Computed values

We ran a collision-limit estimate on ωB97M-V//PBE0-D3(BJ) on the gas-phase reaction ReCp(CO)2(PF3) → ReCp(CO)2 + PF3 (remark: not checked against measurements) and found that its log10 k∞ (s⁻¹), upper bound, 400 °C is -2.5.

We ran a collision-limit estimate on ωB97M-V//PBE0-D3(BJ) on the gas-phase reaction InMeF2 → InMeF + F (remark: not checked against measurements) and found that its log10 k∞ (s⁻¹), upper bound, 200 °C is -34.3, its log10 k∞ (s⁻¹), upper bound, 300 °C is -25.3 and its log10 k∞ (s⁻¹), upper bound, 400 °C is -18.9.

When the gas-phase reaction Ti(OMe)4 → Ti(OMe)3 + OMe is calculated with a collision-limit estimate on CCSD(T)//PBE0-D3(BJ) (remark: not checked against measurements), the log10 k∞ (s⁻¹), upper bound, 200 °C is -24.2, the log10 k∞ (s⁻¹), upper bound, 300 °C is -16.5 and the log10 k∞ (s⁻¹), upper bound, 400 °C is -11.1.

We ran a collision-limit estimate on ωB97M(2)//PBE0-D3(BJ) on the gas-phase reaction Ir(C5Me5)(chd) → Ir(chd) + C5Me5 (chd: 1,3-cyclohexadiene) (remark: not checked against measurements) and found that its log10 k∞ (s⁻¹), upper bound, 200 °C is -41.1, its log10 k∞ (s⁻¹), upper bound, 300 °C is -30.3 and its log10 k∞ (s⁻¹), upper bound, 400 °C is -22.7.